| formula | space group | case | functional | remark | result |
|---|---|---|---|---|---|
| zincblende Ge₀.₅Si₀.₅ | F-43m, no. 216 | ruthenium-for-silicon substitution (Ru(Si)) | DD-RSH-CAM | a further charge may be stable; a charge may not be stable | upper limit of the stable charge-state range 0.00 e; lowest stable charge state q -1 e |
| one Mn atom on suspended single-layer 1T-PtSe₂ with a closest-spaced pair of V_Se, one per face | - | - | RPBE on r2SCAN+rVV10 geometries | not checked against measurements; leaving the opening costs more | permeation barrier across the sheet, referenced to the landing site 0.51 eV |